Calculated properties

r2SCAN on HSE06 geometries gives a Nb atom occupying a Hf lattice site in monoclinic HfO2 (#14) (charge -1, spin 1, about C1 symmetry, nucleus: Hf with 7 O at 2.04 to 2.27 Å, 3.41 Å from the atom with the most spin, mean of 2 alike) a net spin on the atom (in its Voronoi cell) of 0.011 electrons.
PBEsol on HSE06 geometries predicts that Fe at an interstitial site in 4H-SiC (#186) (4H polytype, charge +1, spin 3/2, about C3v symmetry, nucleus: Fe with 6 C at 2.08 to 2.37 Å and 6 Si at 2.15 to 2.48 Å, part of the defect and with the most spin) has a net spin on the atom (in its Voronoi cell) of 2.260 electrons.
DD-PBE0 on HSE06 geometries predicts that interstitial Ge in diamond cubic Si (Fd-3m) (charge +1, spin 1/2, about C3v symmetry, nucleus: Si with 4 Si at 2.35 to 2.36 Å, 5.76 Å from the atom with the most spin, mean of 3 alike) (remark: this charge is never the stable one; probably depends on the cell's size) has a net spin on the atom (in its Voronoi cell) of 0.004 electrons.
PBEsol on HSE06 geometries gives H at an interstitial site complexed with a Si-site vacancy in alpha-quartz SiO2 (#154) (charge +1, spin 1, about C1 symmetry, nucleus: Si with 4 O at 1.61 to 1.70 Å, 3.7 Å from the atom with the most spin) a net spin on the atom (in its Voronoi cell) of 0.000 electrons.
HSE06 gives H at an interstitial site complexed with a Mg atom occupying an Al lattice site in corundum (Al2O3) (charge +1, spin 1/2, about C1 symmetry, nucleus: Al with 6 O at 1.84 to 2.05 Å, 1.99 Å from the atom with the most spin) (remark: this charge is never the stable one) a net spin on the atom (in its Voronoi cell) of -0.006 electrons, a net s spin on the atom (in its PAW sphere) of -0.002 electrons, a net p spin on the atom (in its PAW sphere) of -0.003 electrons and a net d spin on the atom (in its PAW sphere) of -0.002 electrons.
DD-PBE0 on HSE06 geometries gives a Si atom occupying an In lattice site complexed with a N atom occupying an O lattice site in cubic In2O3 (charge +1, spin 1/2, on the In site with 6 O at a mean 2.19 Å, about C1 symmetry, nucleus: Si with 4 O at 1.68 to 1.69 Å, part of the defect, 2.82 Å from the atom with the most spin) (remark: this charge is never the stable one) a net spin on the atom (in its Voronoi cell) of -0.001 electrons.
HSE06 gives Al on Si's site in HfSiO4 (I41/amd) (charge 0, spin 1/2, about Cs symmetry, nucleus: Hf with 8 O at 2.09 to 2.35 Å, 2.35 Å from the atom with the most spin) (remark: a lower, rearranged state exists) a net spin on the atom (in its Voronoi cell) of -0.009 electrons, a net p spin on the atom (in its PAW sphere) of -0.001 electrons and a net d spin on the atom (in its PAW sphere) of -0.008 electrons.
PBEsol on HSE06 geometries predicts that a Cr atom occupying a Si lattice site in beta-Si3N4 (charge -1, spin 3/2, about Cs symmetry, nucleus: Si with 4 N at 1.66 to 1.74 Å, 2.97 Å from the atom with the most spin, mean of 2 alike) has a net spin on the atom (in its Voronoi cell) of 0.029 electrons.